Computed values

formula  space group  case  method  remark  result
IrSi  Pnma, No. 62  vacancy-mediated migration of Re, on Ir's site, paired with a vacancy of Ir, axes b < a < c  RPBE on r2SCAN geometries  not checked against measurements  solute-vacancy binding energy (positive if they attract) 0.08 eV
Si dangling bond (backed by three O) with Sb in place of the Si near the interface of SiO2 on Si(110)  -  4.3 Å into the amorphous SiO2 from interface 2  HSE06  one site in one model; not checked against measurements  passivation reaction energy (negative if exothermic) exchanging atoms with rhombohedral Sb and Si (Fermi level at mid-gap of Si) 1.93 eV
initially bare amorphous InGaZnO4, after adsorbing 3.4 HF per nm²  -  1.16 nm² cell  r2SCAN+rVV10  a rebuilt layer, which a real surface needn't reach; one patch of a glass that a learned potential made  highest occupied level of the slab's upper half (relative to vacuum) -7.45 eV; lowest unoccupied level of the slab's upper half (relative to vacuum) -5.16 eV
TaN  P-62m  dissolved Ru, rich limits set by the pure elements or spontaneous vacancies, ignoring other compounds  optB86b-vdW on r2SCAN geometries  the same calculation in r2SCAN missed its lab check; may not be converged with the cell's size; this route is in doubt  equilibrium activation energy of diffusion by Ta vacancies, from its most stable site (Ta-rich) 6.35 eV; equilibrium activation energy of diffusion by Ta vacancies, from its most stable site (N-rich) 3.67 eV
Ti2AlN  P6_3/mmc, No. 194  vacancy-mediated migration of Hf, on Al's site, paired with a vacancy of Al  RPBE on r2SCAN geometries  not checked against measurements  solute-vacancy binding energy (positive if they attract) 0.02 eV
(OH + H)/Si(100)-(2×1) (one pair per dimer, all OH on one side of the row)  -  Nb atom (bonded to 5 Cl, and to O of the surface) of intact adsorbed NbCl5, coverage 0.85 per nm²  r2SCAN on r2SCAN+rVV10 geometries  the surface is metastable, as it has a lower form; less sure, as electrons probably drifted into a level that the hole pulls down  Bader charge of Nb (with the core hole, counting its charge) 2.10 e; adsorbate's gain of Bader electrons with the core hole (which overstates the charge transfer) 0.72
hydrolysis of the Si–C bond of Si(OH)3-CH3 (a low-k organosilicate cluster model) in aqueous solution  -  2 further explicit waters, in pure water, direct path with no adduct  ωB97M-V/SMD//B3LYP-D4  this method missed its lab check  electronic energy of the reactant complex relative to the separated reactants -43.6 kJ/mol; electronic energy of the transition state relative to the separated reactants (Si-O forms, Si-C breaks and 3 H transfers) 156.8 kJ/mol; electronic energy of the product complex relative to the separated reactants -121.6 kJ/mol
gallium zinc oxide (amorphous, 5 Ga per 1 Zn)  -  Ga atom (bonded to 4 O; 2.26 Å from the defect) at interstitial H (charge -1; as a hydroxyl; nearest metals Ga at 2.3 Å, Ga at 2.5 Å, Ga at 2.6 Å, Zn at 2.7 Å and Ga at 2.9 Å)  r2SCAN  not checked against measurements; a learned potential made the glass; metals trap two of the electrons; without the cell's charged background, about 0.2 eV higher per unit of positive charge; with the core hole its sign may differ  initial-state Ga 1s binding-energy shift (relative to its element's mean in the defect-free film) 0.36 eV; initial-state Ga 1s binding-energy shift (relative to the same atom without the defect) -0.30 eV